Calculated properties

| Formula | System | Method | GeH2 displacement along the outward normal at t = 248.9 fs [Å] | GeH2 displacement along the outward normal at t = 304.2 fs [Å] | GeH2 displacement along the outward normal at t = 359.31 fs [Å] |
|---|---|---|---|---|---|
| H-passivated Si0.5Ge0.5(100)-2×1 (one H on every dimer atom) after an uptake of 2.4 HCl/nm² | recoil ejection of GeH2 from the surface, 5.174 eV of recoil energy imparted along the outward normal to the entire GeH2 moiety, attached via 2 Ge–Ge bonds with its Ge lying 3.11 Å beneath the topmost atom, 1.22 nm² simulation cell, 0 K, single run | r2SCAN molecular dynamics | 3.5 | 4.01 | 4.51 |